r²SCAN on HSE06 geometries gives a Si-on-C antisite in 3C-silicon carbide (3C polytype, charge +1, spin 1/2, about Cs symmetry, nucleus: Si with 3 C at 1.86 to 1.88 Å and 1 Si at 2.16 Å, 2.16 Å from the atom with the most spin, mean of 2 alike) (remark: the isotropic part lacks core polarization) a ²⁹Si isotropic hyperfine coupling constant of 6.42 MHz and a ²⁹Si anisotropic HFCC A_aniso (A∥ = A_iso + 2A_aniso) of -2.60 MHz. PBEsol on HSE06 geometries predicts that Bi on Si's site next to Zn on Si's site in diamond cubic Si (Fd-3m) (charge 0, spin 1/2, about Cs symmetry, nucleus: Si with 4 Si at 2.35 to 2.36 Å, 3.76 Å from the atom with the most spin) (remark: probably depends on the cell's size; the isotropic part lacks core polarization) has a ²⁹Si isotropic hyperfine coupling constant of -8.49 MHz and a ²⁹Si anisotropic HFCC A_aniso (A∥ = A_iso + 2A_aniso) of -3.61 MHz. PBEsol on HSE06 geometries gives a complex of Sn replacing Si and Sn replacing Si in α-quartz silica (P3221, No. 154) (charge -1, spin 1/2, about C1 symmetry, nucleus: Si with 4 O at 1.59 to 1.62 Å, 4.89 Å from the atom with the most spin) (remark: a lower, rearranged state exists; the isotropic part lacks core polarization) a ²⁹Si isotropic hyperfine coupling constant of -25.8 MHz and a ²⁹Si anisotropic HFCC A_aniso (A∥ = A_iso + 2A_aniso) of -1.42 MHz.